Simulation summary

At the CAM-B3LYP level, tetragonal NaRbSe (space group P4/nmm) shows a calculated E<sub>g</sub>^dir of 5.587 eV.
At the DFT (r2SCAN) level, Cd2Zn2S3Te (space group P3m1) shows a unit cell dimension a of 4.073 Å, a cell parameter along the c axis of 13.66 Å, a ρ of 4.901 g cm⁻³ and a mean nearest-neighbour (NN) spacing of 2.458 Å.
At the DFT-PBEsol level, rhombohedral O<sub>2</sub>ScY (space group R-3m) shows a ρ of 4.518 g cm⁻³, a mean nearest-neighbour (NN) spacing of 2.166 Å, a unit cell dimension a of 3.341 Å, a cell parameter along the c axis of 18.92 Å and a mean bond length between the Sc site and its 6 nearest neighbours of 2.163 Å.
At the DFT (r2SCAN) level, the potassium rubidium fluoride KRb2F3 (space group I4/mmm) shows an E<sub>form</sub> of -2.6 eV per atom.
At the hybrid DFT (HSE06) level, orthorhombic Ge<sub>4</sub>MoNi<sub>2</sub>Si<sub>4</sub>W (space group C222) (remark: without LO-TO splitting) shows a maximum zone-center phonon frequency (no LO-TO splitting) of 378 cm⁻¹.
According to DFT-PBEsol, orthorhombic GeMgO<sub>4</sub>Zn (space group Imma) has an electron effective mass m* of 0.27 mₑ.
According to r2SCAN+rVV10, InAl4As2Sb3 (space group Cm) has an electron effective mass m* of 0.27 mₑ.
At the hybrid DFT (HSE06) level, rhombohedral CdHg<sub>2</sub>S<sub>5</sub>Zn<sub>2</sub> (space group R3m) (with the lattice vectors of MgHg<sub>2</sub>Zn<sub>2</sub>S<sub>5</sub>) shows a calculated E<sub>g</sub>^dir of 1.557 eV.